First-principles data

BiSb3Se6 in R3m was studied in PET-OMAD-S+D3(BJ) (machine-learned potential), where its cell volume per atom equals 25.3 Å3/atom.